Q: What does PBE give for ordered Mg$_{0.5}$Zn$_{0.5}$SiO$_{3}$ (space group R3)?
A: The G$_{VRH}$ is 94.48 GPa, the aggregate Young's modulus Y (VRH) is 242.0 GPa, the elastic stiffness c11 is 410.5 GPa and the elastic stiffness c12 is 142.3 GPa.

Task: estimate the PET-OMAD-S (machine-learned potential) result for TaInS$_{2}$Se$_{2}$ (space group P2$_{1}$/c).
Answer: G$_{VRH}$ 39.98 GPa, aggregate Young's modulus Y (VRH) 102.1 GPa, Poisson's ratio (Voigt–Reuss–Hill average) 0.277, polycrystalline longitudinal sound velocity 4.371 km/s, polycrystalline transverse sound velocity 2.429 km/s and Debye temperature (elastic) 291.2 K

Task: estimate the rigid-ion Morse (force field) result for Al$_{6}$CaSr$_{3}$O$_{13}$ (space group R3m).
Answer: G$_{VRH}$ 22.42 GPa, aggregate Young's modulus Y (VRH) 61.48 GPa, highest Γ-point phonon frequency of the simulation cell 853.5 1/cm and energy relative to the composition-weighted average of Ca$_{4}$Al$_{6}$O$_{13}$ and Sr$_{4}$Al$_{6}$O$_{13}$ in their I$\bar{4}$3m forms 2.227 meV per atom

Q: What does PET-OMAD-S (machine-learned potential) give for dilithium chromate (space group Cmcm)?
A: The G$_{VRH}$ is 24.84 GPa, the aggregate Young's modulus Y (VRH) is 64.59 GPa and the highest Γ-point phonon frequency of the simulation cell is 953.1 1/cm.